| compound | symmetry | case | method | remark | result |
|---|---|---|---|---|---|
| otherwise H-terminated 4H-SiC(0001) | - | reaction PH3(g) → PH2* + H* (dissociative adsorption) at two neighbouring top atoms (bare Si and bare Si), in-plane supercell area 0.98 nm² | HSE06-D3(BJ)//r2SCAN+rVV10 | r2SCAN+rVV10 missed its lab check on barriers; a spin crossing wasn't calculated; its electronic state is in doubt | saddle-point energy relative to the separated reactants -1.23 eV |
| HZO | Pc | Ga–Ta complex (Ga_Hf–Ta_Hf), alloy with ordered site occupancies, energetically preferred defect structure taken separately for each charge | hybrid DFT (HSE06) | not checked against measurements | ΔV_rel (q = -1, EF = EV) -1.7 Å3; ΔV_rel (q = -1, EF = EC) -3.4 Å3 |
| InSb (F-43m) with Be on 3.12% of the In sites (4.5×10²⁰ cm⁻³) | - | periodic array of neutral dopants, at the undoped r2SCAN+rVV10 lattice, no spin-orbit coupling | DFT (r2SCAN) | the same calculation in HSE06 missed its lab check | shift of the absorption onset to higher energy on adding as many holes to the rigid bands of the undoped host 0.404 eV; Drude effective mass for an equal density of holes in the rigid bands of the undoped host 0.375 m_e; unscreened plasmon energy of the undoped host at matched hole density in the rigid-band approximation (RBA) 1.29 eV |
| cubic Sc2O3 | - | Na at the Sc position, 8a site, CN = 6 (O), d_avg = 2.12 Å | DD-RSH-CAM | this charge state isn't settled | nearest-neighbour distance dNN of Na (neighbour: O), charge +4 2.10 Å; displacement of Na from the lattice site in charge state +4 0.77 Å |
| the reaction Si2H6* → SiH3SiH2* + H* on Ni/Si-terminated NiSi(111) precovered with 2.6 PF3 per nm² | - | 1.16 nm² cell | rev-vdW-DF2 | not checked against measurements | energy change of the surface reaction, each species adsorbed on its own -1.25 eV |
| gas-phase dissociation YH(NMe2)2⁺ → Y(NMe2)2⁺ + H | - | - | ωB97M-V//ωB97X-D3(BJ) | not checked against measurements | fragmentation energy at 0 K 1.05 eV |
| clean Mo(110) surface | - | surface Mo atom (bonded to 10 Mo, and to C of the adsorbate; level with the adsorbate-free surface's top heavy atom) beside intact adsorbed Hf(NEt2)4, θ = 0.65 nm⁻² | r2SCAN ΔSCF on r2SCAN+rVV10 geometries | its lab check passed, but had no case like this | Mo 3d5/2 binding energy (referenced to the Fermi level, calibrated to one measured line) 227.64 eV; XPS chemical shift of Mo 3d5/2 from the substrate component -0.25 eV; initial-state Mo 3d5/2 chemical shift referenced to the substrate signal -0.10 eV; relaxation contribution to the Mo 3d5/2 chemical shift with respect to the substrate peak -0.15 eV |
| one Cs atom on free-standing monolayer 1H-WS2 with two neighbouring S vacancies in the upper face | - | - | RPBE on r2SCAN+rVV10 geometries | the same calculation in r2SCAN+rVV10 missed its lab check | binding energy at the most stable site, relative to the free atom (positive = bound) 2.15 eV; ETS (through-sheet penetration, free atom = 0) 11.47 eV; lowest-energy-site energy with respect to an adatom on the pristine monolayer -1.26 eV; ΔETS for passing through the sheet (ref. adatom on pristine sheet) 12.36 eV |
| hydroxylated α-Al2O3(0001) surface with 15.3 bridging OH groups per nm² | - | band of the O-H stretch of OH bonded to Mo (one mode per cell) at the reacting site after the step O-MoCl4* + H2O → O-MoCl3(OH)* + HCl (earlier: MoCl5 binds at O-H and loses Cl as HCl), 1.4 nm² per periodic cell | r2SCAN+rVV10 | not checked against measurements; the product may have lower forms | IIR per cell (E ⊥ surface) 0.2 km/mol |
| non-crystalline Ga-Zn oxide of metal composition Ga:Zn = 5:1 | - | O atom (bonded to 3 Ga; 2.89 Å from the defect) at an O vacancy (charge +2; the missing O was bonded to 2 Ga and 1 Zn; nearest metals Ga at 2.0 Å, Ga at 2.1 Å, Zn at 2.5 Å, Ga at 3.6 Å and Zn at 3.7 Å) | DFT (r2SCAN) | such values missed their lab check; a learned potential made the glass | ¹⁷O C_Q 5.51 MHz; asymmetry parameter η of the electric field gradient tensor 0.53 |
| bixbyite indium(III) oxide | - | N–Zn complex (N_O–Zn_In), charge +3, spin 1/2, on the In site with 6 O at a mean 2.19 Å, about C1 symmetry, nucleus: In with 6 O at 2.11 to 2.36 Å, 3.43 Å from the atom with the most spin | hybrid DFT (HSE06) | the isotropic part lacks core polarization | smallest-magnitude principal value of the ¹¹⁵In hyperfine tensor 29.6 MHz; intermediate-magnitude principal value of the ¹¹⁵In hyperfine tensor 30.0 MHz; ¹¹⁵In hyperfine A-tensor eigenvalue with the largest absolute value 41.5 MHz |
| first transition state in the aqueous cleavage of the Si-O bond of Si(NH2)(OH)2-OSiH3 (a cluster model of silicon oxynitride) by water (helped by NH3) | - | 3 further explicit waters, etchant at 1 mol/L, associative path; at this point: Si-O forms and H transfer | ωB97M-V/SMD//B3LYP-D4 | - | Wiberg index of the scissile Si–O bond to the leaving group 0.69; IAO partial charge of the central Si 1.84 e; IAO partial charge of the leaving oxygen atom -1.02 e; Wiberg bond index of the forming Si–O bond 0.23 |